DFT results

formula & space group & case & theory & remark & axial ⁹³Nb hyperfine coupling b (A∥ = a + 2b) [MHz] \\
\hline
alpha-Al₂O₃ & R3̄c & Nb_Al defect, charge +1, spin 1/2, about C1 symmetry, nucleus: Nb with 6 O at 1.90 to 2.09 Å, part of the defect and with the most spin & PBEsol on HSE06 geometries & transition-metal guests' couplings missed their lab check; the orbital term is left out, and may be large & -109 \\
monoclinic ZrO2 & P21/c & Ge on Zr's site next to Nb on Zr's site, charge -2, spin 1/2, about C1 symmetry, nucleus: Nb with 7 O at 2.00 to 2.28 Å, part of the defect and with the most spin & r2SCAN on HSE06 geometries & transition-metal guests' couplings missed their lab check; the orbital term is left out, and may be large; in a test radical the isotropic part was over 25% off the all-electron value & -84.2 \\